Calculated properties

Task: estimate the LDA result for Sn3Ge4S3Se4 (R3m, #160).
Answer: volume per atom 22.0 A^3/atom

Q: What does PBEsol give for InAlTe2 (I4/mcm)?
A: The B0 is 28 GPa.

Q: What does PET-MAD-S 1.6 (machine-learned potential) give for cupric oxide (P4_2/mmc, #131) (under uniaxial strain of -0.8% in the [100] direction)?
A: The lowest optical phonon frequency at Γ (imaginary shown as negative) is 169.2 1/cm.

Task: estimate the r2SCAN result for ScGeSb (P4/nmm, #129).
Answer: density ρ 6.179 g/cm^3, nearest-neighbor distance averaged over all atoms 2.865 Å, cell parameter a 3.800 Å, unit cell dimension c 8.910 Å and mean distance d_avg of the 9 nearest atoms from the Sc site 2.978 Å

Q: What does r2SCAN give for Mo2Si3C5 (R3m) (-0.5% uniaxial strain along [0001])?
A: The density of states within about 0.2 eV of the Fermi energy is 0.303 states/eV per atom, the ΔE vs. the undeformed cell is 0.389 meV/atom and the uniaxial normal stress (compression negative) is -2.153 GPa.

Q: What does r2SCAN+D3(BJ)-ATM give for Ba2OsH6 (Fm-3m, #225)?
A: The static dielectric constant is 10.4.

Q: What does PBEsol give for BaGe2Sn3 (P6/mmm, #191)?
A: The density of states within about 0.2 eV of the Fermi energy is 0.447 states/eV per atom, the GH is 11.97 GPa, the VRH-averaged elastic modulus E is 33.10 GPa, the C11 is 63.89 GPa, the C12 is 38.59 GPa and the C13 is 32.63 GPa.

Q: What does HSE06 give for ordered Cd0.25Zn0.25Hg0.5S0.25Te0.75 (Amm2, #38) (-2.4% equibiaxial strain in (001))?
A: The theoretical band gap Eg is 0.62 eV.

Q: What does PET-OMAD-S (machine-learned potential) give for GaAl2BN4 (I-42m, #121)?
A: The GH is 147.2 GPa, the VRH-averaged elastic modulus E is 361.5 GPa, the C11 is 350.6 GPa, the C12 is 158.4 GPa, the C13 is 158.1 GPa and the C33 is 340.2 GPa.

Q: What does HSE06 give for BeHg2ZnTe4 (R3m, #160) (+2.4% equibiaxial strain in (10-10))?
A: The theoretical band gap Eg is 0.58 eV.

Q: What does PBEsol give for Si5Sn (P3m1, #156)?
A: The C44 is 43.17 GPa, the νH is 0.263, the calculated Vickers hardness (empirical relation) is 6.718 GPa, the longitudinal wave speed cL in a polycrystal is 6.535 km s⁻¹, the speed of sound (shear waves, polycrystal) is 3.708 km s⁻¹ and the Debye temperature (elastic) is 437.0 K.

Task: estimate the PBEsol result for MgAuPd2 (P4/mmm).
Answer: C13 135.2 GPa, C33 187.8 GPa, C44 84.67 GPa, νH 0.339, longitudinal wave speed cL in a polycrystal 4.346 km s⁻¹ and speed of sound (shear waves, polycrystal) 2.145 km s⁻¹